DFT results

Compound, Symmetry, System, Theory, Calculated energy band gap [eV], experiment
ordered Ge0.5Sn0.25Si0.25O2, "P1, #1", -, HSE06@PBE, 5.16, -
(11-20)-oriented Ti4InC2Sb surface, "P-6m2, #187", 8.0 Å thin film, GGA-PBE, 0.00, -
(100)-oriented SiC surface, "Ama2, #40", 4.3 Å thin film, GGA-PBEsol, 0.00, "bulk SiC (6H): band gap 3.0 eV (indirect, approximate)"
(010)-oriented ordered Ga0.5Al0.5BN2 surface, "Cm, #8", 7.1 Å thin film, HSE06@PBE, 3.35, -
β-Zn2V2O7, C2/m, -, GW (G0W0 from PBE), 3.62, -
(010)-oriented GeSi2 surface, "Imma, #74", "slab thickness 17.5 Å, H-passivated", HSE06@PBE, 1.29, -
monoclinic HfO2, P21/c, "(001) surface, 10.5 Å film", HSE06@PBE, 6.05, "bulk HfO2 (monoclinic, P21/c): band gap 6.0 eV (approximate)"
TiO2(B), "C2/m, #12", "(110) face, 10.7 Å thin film", GGA-PBEsol, 2.80, "TiO2 (TiO2 (B), C2/m): band gap 3.0 eV (n-type)"